Within optB88-vdW//rev-vdW-DF2, the reaction Ru(tmm)(CO)3* → Ru(tmm)(CO)2* + CO* on Ru(0001) precovered with 7.5 CO per nm² (1.59 nm² cell, tmm: trimethylenemethane) (remark: the same calculation in rev-vdW-DF2 missed its lab check on clean surfaces' barriers; an earlier saddle may be higher; the clean surface's value is doubtful) is found to have an E_TS(covered) − E_TS(clean), both relative to the gas phase of 0.75 eV. F on O's site next to Mg on Hf's site in monoclinic HfO2 in P21/c (charge 0, spin 1/2, on the O site with 3 Hf at a mean 2.08 Å, about C1 symmetry, nucleus: Hf with 7 O at 2.04 to 2.23 Å, 2.23 Å from the atom with the most spin) was studied in DD-PBE0 on HSE06 geometries (remark: this charge is never the stable one), where its atomic spin population (Voronoi partitioning) equals -0.012 electrons. An H atom (neighbours Zn at 1.72 Å (which has 4 O), In at 2.05 Å (4 O); nearest O at 2.79 and 2.85 Å) at an O vacancy holding two H (charge 0; as two H on metals; the missing O was bonded to 2 In and 1 Zn; nearest metals Zn at 1.9 Å, In at 2.2 Å, In at 2.4 Å, Zn at 3.2 Å and In at 3.4 Å) in a-In-Zn-O (cation ratio In:Zn = 5:1) was studied in HSE06 on r2SCAN geometries (remark: such values missed their lab check, which had only other elements; a learned potential made the glass; the structure isn't a minimum in HSE06), where its C_Q(²H) equals 0.042 MHz and its EFG asymmetry parameter η equals 0.60. Within r2SCAN + T-matrix and Boltzmann transport, a vacancy on O's site in monoclinic ZrO2 in P21/c (threefold O site, neutral, averaged over directions) (remark: this method missed its lab check; the change in the bonds probably reaches beyond the atoms calculated; the host's anharmonic force constants fit less well than usual; a lower structure may have been missed; this charge state may not be the stable one) is found to have a lattice thermal conductivity (LTC) with 1 × 10^17 defects/cm^3 at T = 300 K of 10.8 W/(m K), a κ_L at 300 K with 1 × 10¹⁸ defects/cm³ of 10.8 W/(m K), a lattice thermal conductivity at 300 K for a defect concentration of 1 × 10¹⁹ cm⁻³ of 10.6 W/(m K), a κ_ph (T = 300 K, N_def = 1 × 10²⁰ cm⁻³) of 9.63 W/(m K) and a phononic thermal conductivity at 300 K with 1 × 10²¹ defects per cubic centimetre of 6.34 W/(m K). Within transition-state theory on rev-vdW-DF2 with r2SCAN+rVV10's prefactor, an isolated Ga adatom on a 1T-HfS2 monolayer (remark: the same calculation in r2SCAN+rVV10 missed its lab check on barriers) is found to have a single-path hopping rate in the most favorable direction at 25 °C of 1.9e+10 s⁻¹ and a single-path hopping rate in the most favorable direction at 100 °C of 4.7e+10 s⁻¹. Within HSE06, Sc,Cl-codoped monoclinic ZrO2 (P21/c) with Sc on 6.25% of cation sites and Cl on 3.12% of anion sites (stress-free, Zr30Sc2O62Cl2 SQS supercell, one configuration) (remark: not checked against measurements) is found to have an average high-frequency dielectric constant ε_∞ of 4.57. the short-circuited Zr/wz-Ga0.67Sc0.33N/Zr heterostructure with all layers (0001)-oriented (8 cation planes thick, ordered alloy with zigzag chains of the rarer cation, hcp Zr strained to fit the film, single domain, at the interface that the polarization points toward) was studied in r2SCAN+rVV10 (remark: not checked against measurements; an interface reacted; the film reconstructed here), where its Bader charge per unit area of the electrode half nearer the interface equals 21.91 e/nm² and its average Bader charge per N atom in the film's outermost N layer equals -1.90 e. The removal of one surface atom as SiBr3(g) on initially bare Si0.5Ge0.5(100), with buckled dimers (p(2×2)), after adsorbing 9.8 Br per nm² (1.23 nm² cell) was studied in r2SCAN+rVV10 (remark: not checked against measurements; a rebuilt layer, which a real surface needn't reach; an upper bound; one random arrangement of the alloy), where its minimum removal energy over the sites sampled, any ligands coming from the surface equals 2.58 eV.